HSEsol run on WPtAu in P4/nmm, (100) surface, 4.2 Å thick layer (remark: doubtful: it includes the strain energy of another functional's geometry) finished: surface energy = 2.50 J/m2
DFT (r2SCAN) run on Ba2MgGe2O7 in P-421m finished: formation energy = -2.64 eV/atom
DFT (PBEsol) run on Y2AgAl8 in P4/mmm, Ag_Al^0 defect (site 3 of 3), pure-element reservoirs, 33-atom supercell finished: formation energy = -0.28 eV
r²SCAN+D4 run on La4AgAl in P4/mmm finished: density of states within about 0.4 eV of the Fermi level = 1.141 states/eV per atom
mBEEF run on Ga2Al2NP3 in R3m, (11-20) surface, 3.7 Å thick layer (remark: doubtful: it includes the strain energy of another functional's geometry) finished: surface energy = 0.39 J/m2
DFT (r2SCAN) run on LaAgIn5 in P4/mmm, neutral La-on-Ag antisite, 28-atom cell finished: density of states within about 0.4 eV of the Fermi level = 0.479 states/eV per atom
revTPSS run on InAl4Sb5 in I-4m2 (remark: doubtful: it includes the strain energy of another functional's geometry) finished: formation energy = -0.07 eV/atom
PBEsol+DMFT run on Rh2P2SeS in P21 finished: theoretical band gap = 1.53 eV